Simulation summary

| compound | space group | case | functional | remark | defect formation energy [eV] |
|---|---|---|---|---|---|
| fluorite-type SrCl2 | Fm-3m | neutral Cl vacancy, 24-atom cell, Sr-rich | DFT (PBEsol) | - | 0.62 |
| CdZn2S2Se | P3m1 | neutral O interstitial, 24-atom cell, from the pure elements | DFT (PBE) | - | -0.17 |
| Ga6N5P | #156 | neutral interstitial Li, 36-atom cell, from the pure elements | DFT (PBEsol) | - | 1.16 |
| ordered Al0.5Ga0.5N | #115 | neutral Ga vacancy, 32-atom cell, from the pure elements | DFT (PBEsol) | doubtful: the cell, or its vacuum, may be too small for this result | 6.81 |
| ordered W0.8Mo0.2C | #8 | neutral C vacancy (site 5 of 5), 30-atom cell, from the pure elements | DFT (r2SCAN) | - | 2.79 |
| ZrTaBa2O6 | #123 | neutral Ba vacancy, 30-atom cell, from the pure elements | DFT (PBEsol) | - | 2.15 |
| ordered Ge0.375Si0.625 | #38 | neutral Si vacancy (site 2 of 4), 32-atom cell, Ge-rich | PET-OMat-S (machine-learned potential) | - | 2.90 |
| MoNbC2 | #25 | neutral Mo vacancy, 32-atom cell, from the pure elements | PET-OMAD-S (machine-learned potential) | - | 5.95 |
| HgPbS2 | #160 | neutral Hg on the Pb site, 28-atom cell, from the pure elements | DFT (r2SCAN) | - | 0.96 |
| B1 MgO | - | neutral interstitial F, 32-atom cell, O-rich | DFT (PBEsol) | - | 2.32 |
| SiC7 | #111 | neutral Si vacancy, under -1% of biaxial strain in the (001) plane, 32-atom cell, C-rich | RPBE | doubtful: it includes the strain energy of another functional's geometry | 7.20 |
| AuAgO | #67 | neutral Ag vacancy, 24-atom cell, from the pure elements | DFT (PBE) | doubtful: it includes the strain energy of another functional's geometry | 0.27 |
| NbTaO5 | #11 | neutral O vacancy (site 3 of 4), 28-atom cell, from the pure elements | LAK | doubtful: it includes the strain energy of another functional's geometry | 6.16 |
| stannite Cu2CdSnS4 | I-42m | neutral Cd vacancy, 32-atom cell, from the pure elements | DFT (r2SCAN) | - | 2.28 |
| InCu7O4 | C2/m | neutral In-on-Cu antisite (site 3 of 4), 24-atom cell, from the pure elements | DFT (PBEsol) | doubtful: it includes the strain energy of another functional's geometry | -0.30 |
| Au3Mg2 | P-3m1 | neutral Au-on-Mg antisite, 30-atom cell, Mg-rich | DFT (PBEsol) | - | 1.54 |